First-principles data

Within r2SCAN+rVV10, IrAlBr6 in C2 is found to have a rms displacement along one axis at 298 K (Al) of 0.107 Å, a rms displacement along one axis at 298 K (Ir) of 0.092 Å and a rms displacement along one axis at 298 K (Br) of 0.115 Å.
WO(P2O7) in C2/m was studied in r2SCAN+rVV10, where its rms displacement along one axis at 298 K (W) equals 0.066 Å, its rms displacement along one axis at 298 K (P) equals 0.072 Å and its rms displacement along one axis at 298 K (O) equals 0.101 Å.
Within r²SCAN, VGa3O7 in R3m is found to have a rms displacement along one axis at 298 K (Ga) of 0.068 Å, a rms displacement along one axis at 298 K (V) of 0.071 Å and a rms displacement along one axis at 298 K (O) of 0.104 Å.
Within r2SCAN+rVV10, GaScBa2Se5 in Cmc21 is found to have a rms displacement along one axis at 298 K (Ba) of 0.107 Å, a rms displacement along one axis at 298 K (Sc) of 0.099 Å, a rms displacement along one axis at 298 K (Ga) of 0.106 Å and a rms displacement along one axis at 298 K (Se) of 0.103 Å.
SnCdAg2Te2Se2 in Fmm2 was studied in r2SCAN+rVV10, where its rms displacement along one axis at 298 K (Ag) equals 0.219 Å, its rms displacement along one axis at 298 K (Cd) equals 0.168 Å, its rms displacement along one axis at 298 K (Sn) equals 0.127 Å, its rms displacement along one axis at 298 K (Te) equals 0.160 Å and its rms displacement along one axis at 298 K (Se) equals 0.150 Å.
Ga2BaGeS6 in P1 was studied in r²SCAN, where its rms displacement along one axis at 298 K (Ba) equals 0.151 Å, its rms displacement along one axis at 298 K (Ga) equals 0.102 Å, its rms displacement along one axis at 298 K (Ge) equals 0.097 Å and its rms displacement along one axis at 298 K (S) equals 0.110 Å.
Within r2SCAN+rVV10, CrCoSe2 in Pmm2 is found to have a rms displacement along one axis at 298 K (Co) of 0.103 Å, a rms displacement along one axis at 298 K (Cr) of 0.100 Å and a rms displacement along one axis at 298 K (Se) of 0.104 Å.
Within r²SCAN, Al2FeSe3S in P1 is found to have a rms displacement along one axis at 298 K (Fe) of 0.113 Å, a rms displacement along one axis at 298 K (Al) of 0.102 Å, a rms displacement along one axis at 298 K (Se) of 0.104 Å and a rms displacement along one axis at 298 K (S) of 0.105 Å.
V3NiZn2O8 in C2 was studied in r2SCAN+U, where its rms displacement along one axis at 298 K (Zn) equals 0.074 Å, its rms displacement along one axis at 298 K (Ni) equals 0.067 Å, its rms displacement along one axis at 298 K (V) equals 0.066 Å and its rms displacement along one axis at 298 K (O) equals 0.072 Å.
CdAg2SiSe2S2 in C2 was studied in r²SCAN, where its rms displacement along one axis at 298 K (Ag) equals 0.209 Å, its rms displacement along one axis at 298 K (Cd) equals 0.150 Å, its rms displacement along one axis at 298 K (Si) equals 0.105 Å, its rms displacement along one axis at 298 K (Se) equals 0.139 Å and its rms displacement along one axis at 298 K (S) equals 0.131 Å.
Within r2SCAN+rVV10, MnSeS in R3m is found to have a rms displacement along one axis at 298 K (Mn) of 0.090 Å, a rms displacement along one axis at 298 K (Se) of 0.093 Å and a rms displacement along one axis at 298 K (S) of 0.094 Å.
VOF3 in P21/c was studied in r2SCAN+rVV10, where its rms displacement along one axis at 298 K (V) equals 0.093 Å, its rms displacement along one axis at 298 K (O) equals 0.108 Å and its rms displacement along one axis at 298 K (F) equals 0.120 Å.
Within r²SCAN, MnZn2CuS4 in I-42m is found to have a rms displacement along one axis at 298 K (Cu) of 0.119 Å, a rms displacement along one axis at 298 K (Zn) of 0.113 Å, a rms displacement along one axis at 298 K (Mn) of 0.108 Å and a rms displacement along one axis at 298 K (S) of 0.103 Å.
Within r2SCAN+rVV10, SeO2 in P212121 is found to have a rms displacement along one axis at 298 K (Se) of 0.103 Å and a rms displacement along one axis at 298 K (O) of 0.131 Å.
Within r2SCAN+rVV10, Ga2Te2S in Cc is found to have a rms displacement along one axis at 298 K (Ga) of 0.114 Å, a rms displacement along one axis at 298 K (Te) of 0.108 Å and a rms displacement along one axis at 298 K (S) of 0.135 Å.
Within r2SCAN+rVV10, SnAlAgSe4 in I-4 is found to have a rms displacement along one axis at 298 K (Ag) of 0.163 Å, a rms displacement along one axis at 298 K (Al) of 0.120 Å, a rms displacement along one axis at 298 K (Sn) of 0.110 Å and a rms displacement along one axis at 298 K (Se) of 0.122 Å.